DFT results

monoclinic ScNi₃CuH₄ (space group Cm) / r2SCAN meta-GGA / volume 8.1 Å³ per atom
tetragonal CaMgPb (space group P4/nmm), temperature: 300, doping: 20 / scattering in proportion to the density of states in PBE with spin-orbit coupling / Seebeck coefficient with 10²⁰ electrons per cm³ at 300 K, with scattering in proportion to the density of states 7 μV/K / Seebeck coefficient with 10²⁰ holes per cm³ at 300 K, with scattering in proportion to the density of states 9 μV/K
BaCaNI (space group R3m) / HSE06 hybrid DFT / calculated band gap 2.64 eV
hexagonal Re₃Tc (space group P6₃/mmc) / r2SCAN meta-GGA / net magnetic moment 0.00 μB per atom